We ran r²SCAN on an In atom (neighbours O at 2.10, 2.10, 2.21, 2.27 and 2.50 Å; H at 1.84 Å; nearest metal Ga at 3.10 Å; 1.84 Å from the defect) at interstitial H (charge -1; as H on metal; nearest metals In at 1.8 Å, In at 2.3 Å, Ga at 2.4 Å, Ga at 2.6 Å and Ga at 2.9 Å) in amorphous oxide of In and Ga in the atomic ratio 3:1 (remark: such values missed their lab check, which had only other elements; a learned potential made the glass; it may ionize in a larger cell; usually not the lowest form at this charge; the sign means little, as η is near 1) and found that its ¹¹⁵In NMR quadrupolar coupling parameter C_Q is -273 MHz and its electric-field-gradient (EFG) asymmetry η is 0.90. When an In atom (bonded to 5 O; 3.53 Å from the defect) at an O vacancy (charge +2; the missing O was bonded to 1 In and 2 Ga; nearest metals Ga at 1.7 Å, In at 2.4 Å, Ga at 2.9 Å, Ga at 3.0 Å and In at 3.4 Å) in non-crystalline In–Ga–Zn oxide with [In]:[Ga]:[Zn] = 3:2:1 is calculated with LAK on r²SCAN geometries (remark: such values missed their lab check, which had only other elements; a learned potential made the glass; includes a lasting rearrangement of the glass), the ¹¹⁵In NMR quadrupolar coupling parameter C_Q is -315 MHz. We ran HSE06 on r²SCAN geometries on an In atom (bonded to 4 O; to 5 O without the defect; 2.30 Å from the defect) at an O vacancy (charge 0; the missing O was bonded to 4 In; nearest metals In at 1.9 Å, In at 2.1 Å, In at 2.3 Å, In at 2.8 Å and In at 3.9 Å) in a-In2O3 (remark: such values missed their lab check, which had only other elements; a learned potential made the glass; the structure isn't a minimum in HSE06; it may ionize in a larger cell) and found that its ¹¹⁵In NMR quadrupolar coupling parameter C_Q is -240 MHz. We ran r²SCAN on an In atom (bonded to 5 O; to 6 O without the defect; 2.60 Å from the defect) at an O vacancy (charge 0; the missing O was bonded to 4 In; nearest metals In at 1.6 Å, In at 2.2 Å, In at 2.2 Å, In at 2.6 Å and In at 3.6 Å) in amorphous oxide of In and Ga in the atomic ratio 2:1 (remark: such values missed their lab check, which had only other elements; a learned potential made the glass) and found that its ¹¹⁵In NMR quadrupolar coupling parameter C_Q is -254 MHz and its electric-field-gradient (EFG) asymmetry η is 0.57. We ran r²SCAN on an In atom (neighbours O at 2.06, 2.18, 2.20, 2.20 and 2.31 Å; nearest metal Ga at 2.99 Å; 3.96 Å from the defect) at an O vacancy (charge +2; the missing O was bonded to 3 In and 1 Ga; nearest metals In at 2.3 Å, In at 2.3 Å, Ga at 2.5 Å, In at 2.9 Å and Ga at 3.6 Å) in amorphous oxide of In and Ga in the atomic ratio 1:2 (remark: such values missed their lab check, which had only other elements; a learned potential made the glass; includes a lasting rearrangement of the glass) and found that its ¹¹⁵In NMR quadrupolar coupling parameter C_Q is -260 MHz and its electric-field-gradient (EFG) asymmetry η is 0.40. When an In atom (bonded to 6 O; 3.38 Å from the defect) at an O vacancy holding two H (charge 0; as two H on metals; the missing O was bonded to 3 In and 1 Ga; nearest metals In at 1.9 Å, In at 2.1 Å, Ga at 2.4 Å, In at 2.5 Å and In at 3.9 Å) in amorphous In-Ga oxide (In:Ga = 1:1) is calculated with LAK on r²SCAN geometries (remark: such values missed their lab check, which had only other elements; a learned potential made the glass), the ¹¹⁵In NMR quadrupolar coupling parameter C_Q is 109 MHz. We ran r²SCAN on an In atom (bonded to 6 O at 2.06 to 2.49 Å) in non-crystalline In–Ga–Zn oxide with [In]:[Ga]:[Zn] = 10:1:1 (pristine structure from quench run 7) (remark: such values missed their lab check, which had only other elements; a learned potential made the glass) and found that its ¹¹⁵In NMR quadrupolar coupling parameter C_Q is -167 MHz and its electric-field-gradient (EFG) asymmetry η is 0.21. When an In atom (bonded to 6 O; 2.89 Å from the defect) at interstitial H (charge -1; as H on metal; nearest metals In at 1.9 Å, In at 2.0 Å, In at 2.7 Å, In at 2.9 Å and In at 3.5 Å) in non-crystalline In–Ga–Zn oxide with [In]:[Ga]:[Zn] = 4:1:1 is calculated with LAK on r²SCAN geometries (remark: such values missed their lab check, which had only other elements; a learned potential made the glass; usually not the lowest form at this charge), the ¹¹⁵In NMR quadrupolar coupling parameter C_Q is -214 MHz. We ran HSE06 on r²SCAN geometries on an In atom (bonded to 6 O; 3.99 Å from the defect) at an O vacancy (charge 0; the missing O was bonded to 3 In; nearest metals In at 1.9 Å, In at 2.0 Å, In at 2.5 Å, Zn at 3.0 Å and Zn at 3.1 Å) in amorphous oxide of In and Zn in the atomic ratio 2:1 (remark: such values missed their lab check, which had only other elements; a learned potential made the glass) and found that its ¹¹⁵In NMR quadrupolar coupling parameter C_Q is -234 MHz. We ran r²SCAN on an In atom (bonded to 6 O at 2.16 to 2.28 Å) in amorphous In-Ga-Zn oxide (In:Ga:Zn = 2:3:1) (defect-free, quenched sample 3) (remark: such values missed their lab check, which had only other elements; a learned potential made the glass; the sign means little, as η is near 1) and found that its ¹¹⁵In NMR quadrupolar coupling parameter C_Q is 155 MHz and its electric-field-gradient (EFG) asymmetry η is 0.99. We ran HSE06 on r²SCAN geometries on an In atom (bonded to 6 O at 2.08 to 2.57 Å) in amorphous oxide of In and Ga in the atomic ratio 1:5 (pristine structure from quench run 3) (remark: such values missed their lab check, which had only other elements; a learned potential made the glass) and found that its ¹¹⁵In NMR quadrupolar coupling parameter C_Q is -195 MHz. When an In atom (bonded to 6 O; to 5 O without the defect; 3.77 Å from the defect) at an O vacancy (charge +2; the missing O was bonded to 3 In and 1 Zn; nearest metals In at 2.0 Å, Zn at 2.2 Å, In at 2.4 Å, In at 2.5 Å and In at 3.5 Å) in amorphous oxide of In and Zn in the atomic ratio 1:1 is calculated with HSE06 on r²SCAN geometries (remark: such values missed their lab check, which had only other elements; a learned potential made the glass), the ¹¹⁵In NMR quadrupolar coupling parameter C_Q is 204 MHz. We ran HSE06 on r²SCAN geometries on an In atom (neighbours O at 2.06, 2.10, 2.11, 2.15 and 2.22 Å; nearest metal In at 3.14 Å; 2.58 Å from the defect) at interstitial H (charge +1; as a hydroxyl; nearest metals In at 2.6 Å, In at 2.6 Å, In at 2.6 Å, In at 2.8 Å and In at 3.4 Å) in amorphous oxide of In and Zn in the atomic ratio 5:1 (remark: such values missed their lab check, which had only other elements; a learned potential made the glass) and found that its ¹¹⁵In NMR quadrupolar coupling parameter C_Q is 300 MHz and its electric-field-gradient (EFG) asymmetry η is 0.27. We ran LAK on r²SCAN geometries on an In atom (bonded to 6 O; 2.93 Å from the defect) at an O vacancy holding two H (charge 0; as two H on metals; the missing O was bonded to 2 In and 1 Ga; nearest metals In at 1.8 Å, Ga at 2.0 Å, In at 2.9 Å, Zn at 3.1 Å and In at 3.3 Å) in non-crystalline In–Ga–Zn oxide with [In]:[Ga]:[Zn] = 3:1:1 (remark: such values missed their lab check, which had only other elements; a learned potential made the glass; includes a lasting rearrangement of the glass) and found that its ¹¹⁵In NMR quadrupolar coupling parameter C_Q is 152 MHz. We ran r²SCAN on an In atom (bonded to 5 O and 1 H; to 5 O without the defect; 2.34 Å from the defect) at an O vacancy with one H 2.4 Å away (charge -1; as H on metal; the missing O was bonded to 2 In, 1 Ga and 1 Zn; the metals nearest to the vacant site are In at 1.5 Å, In at 1.8 Å, Zn at 2.6 Å, Ga at 2.9 Å and Zn at 3.7 Å) in non-crystalline In–Ga–Zn oxide with [In]:[Ga]:[Zn] = 5:1:3 (remark: such values missed their lab check, which had only other elements; a learned potential made the glass; it may ionize in a larger cell; metals trap two of the electrons, and in HSE06 such forms are almost never as stable as charge +1; the sign means little, as η is near 1) and found that its ¹¹⁵In NMR quadrupolar coupling parameter C_Q is 128 MHz and its electric-field-gradient (EFG) asymmetry η is 0.93. When an In atom (bonded to 5 O; 3.68 Å from the defect) at an O vacancy holding one H (charge +1; as H on metal; the missing O was bonded to 4 Zn; nearest metals Zn at 1.9 Å, Zn at 2.0 Å, Zn at 2.1 Å, Zn at 2.7 Å and Zn at 3.4 Å) in amorphous oxide of In and Zn in the atomic ratio 1:3 is calculated with r²SCAN (remark: such values missed their lab check, which had only other elements; a learned potential made the glass; the sign means little, as η is near 1), the ¹¹⁵In NMR quadrupolar coupling parameter C_Q is -212 MHz and the electric-field-gradient (EFG) asymmetry η is 0.97. When an In atom (bonded to 5 O at 2.06 to 2.26 Å) in amorphous oxide of In and Zn in the atomic ratio 1:5 (pristine structure from quench run 4) is calculated with HSE06 on r²SCAN geometries (remark: such values missed their lab check, which had only other elements; a learned potential made the glass), the ¹¹⁵In NMR quadrupolar coupling parameter C_Q is 126 MHz. When an In atom (bonded to 6 O; 2.53 Å from the defect) at interstitial H (charge +1; as a hydroxyl; nearest metals Zn at 2.4 Å, Zn at 2.4 Å, In at 2.5 Å, In at 2.6 Å and In at 2.7 Å) in non-crystalline In–Ga–Zn oxide with [In]:[Ga]:[Zn] = 2:1:3 is calculated with r²SCAN (remark: such values missed their lab check, which had only other elements; a learned potential made the glass; the sign means little, as η is near 1), the ¹¹⁵In NMR quadrupolar coupling parameter C_Q is -160 MHz and the electric-field-gradient (EFG) asymmetry η is 0.97. We ran HSE06 on r²SCAN geometries on an In atom (bonded to 6 O at 2.09 to 2.40 Å) in non-crystalline In–Ga–Zn oxide with [In]:[Ga]:[Zn] = 5:1:6 (pristine structure from quench run 6) (remark: such values missed their lab check, which had only other elements; a learned potential made the glass) and found that its ¹¹⁵In NMR quadrupolar coupling parameter C_Q is -166 MHz. When an In atom (bonded to 6 O at 2.06 to 2.27 Å) in non-crystalline In–Ga–Zn oxide with [In]:[Ga]:[Zn] = 2:1:2 (pristine structure from quench run 5) is calculated with HSE06 on r²SCAN geometries (remark: such values missed their lab check, which had only other elements; a learned potential made the glass), the ¹¹⁵In NMR quadrupolar coupling parameter C_Q is 208 MHz. We ran r²SCAN on an In atom (bonded to 4 O; to 5 O without the defect; 2.35 Å from the defect) at an O vacancy holding one H (charge +1; as H on metal; the missing O was bonded to 2 In, 1 Ga and 1 Zn; nearest metals In at 2.0 Å, Zn at 2.1 Å, In at 2.4 Å, Ga at 3.0 Å and Ga at 3.3 Å) in non-crystalline In–Ga–Zn oxide with [In]:[Ga]:[Zn] = 1:3:2 (remark: such values missed their lab check, which had only other elements; a learned potential made the glass) and found that its ¹¹⁵In NMR quadrupolar coupling parameter C_Q is 253 MHz and its electric-field-gradient (EFG) asymmetry η is 0.82. When an In atom (bonded to 5 O; 3.94 Å from the defect) at an O vacancy holding one H (charge -1; as H on metal; the missing O was bonded to 3 Zn; nearest metals Zn at 1.7 Å, Zn at 1.7 Å, Zn at 2.8 Å, Zn at 3.1 Å and In at 3.1 Å) in amorphous oxide of In and Zn in the atomic ratio 1:2 is calculated with LAK on r²SCAN geometries (remark: such values missed their lab check, which had only other elements; a learned potential made the glass; it may ionize in a larger cell; metals trap two of the electrons, and in HSE06 such forms are almost never as stable as charge +1; includes a lasting rearrangement of the glass), the ¹¹⁵In NMR quadrupolar coupling parameter C_Q is 319 MHz.